Computed values

r2SCAN+rVV10 gives a wurtzite Zn0.67Mg0.33O(0001) film sandwiched between Al-terminated RuAl(001) electrodes under short-circuit conditions (thickness 8 cation layers, zigzag-chain ordering of the minority cation, RuAl in the CsCl structure strained to the film's in-plane lattice, single domain, abrupt interfaces) (remark: not checked against measurements) a second in-plane principal strain ε_2 of the electrode lattice-matched to the film (tension positive) of -5.9 % and a maximum principal strain of the electrode matched to the film (tensile positive) of -2.2 %.